Computed values

[DFT (r2SCAN)] NbSSe2Sn2Te3 (space group Cm) (remark: doubtful: it includes the strain energy of another functional's geometry): heat of formation = -0.4 eV/atom
[DFT-PBEsol] Cu2CdHfSe4 (space group I-42m), +1% uniaxial strain along [001]: energy difference ΔE with respect to the unstrained lattice = 0.210 meV/atom, axial stress under uniaxial loading (tensile positive) = 0.327 GPa
[r²SCAN0] TaNb2VO10 (space group Cm), at 8 GPa: calculated VBM–CBM gap = 3.8 eV
[DFT-PBEsol] hexagonal Li3Sb, (0001) plane strained biaxially by +3.6%, remaining dimensions unchanged: ε_s = 14